Simulation summary

compound  symmetry  system  functional  remark  result
aminated monoclinic HfO2(001), with 3.8 bridging NH2 and 3.8 bridging OH per nm²  -  O atom (in HO2; bonded to O, and to Hf of the surface) of reacted O3 (split into HO2 (with H from the slab, on Hf) and H2NO (with NH2 from the slab, with no bond to the surface)), coverage 0.95 per nm²  r2SCAN on r2SCAN+rVV10 geometries  the surface is metastable, as it has a lower form; other products may be lower  Bader charge of O (ground state) -0.48 e; Bader charge of O (with the core hole, counting its charge) -0.30 e; adsorbate's gain of Bader electrons with the core hole (which overstates the charge transfer) 0.36
monoclinic ZrO2  P21/c  Cl on O's site next to Mg on Zr's site, charge +3, on the O site with 3 Zr at 2.05 to 2.16 Å  r2SCAN  -  Bader charge of O (one atom 3.3 Å from the defect's centre) -1.30 e; Bader charge of Zr (one atom 3.4 Å from the defect's centre) 2.63 e; Bader charge of O (one atom 3.6 Å from the defect's centre) -1.26 e; Bader charge of O (one atom 3.7 Å from the defect's centre) -1.24 e; Bader charge of Zr (one atom 3.9 Å from the defect's centre) 2.65 e; Bader charge of O (one atom 3.9 Å from the defect's centre) -1.35 e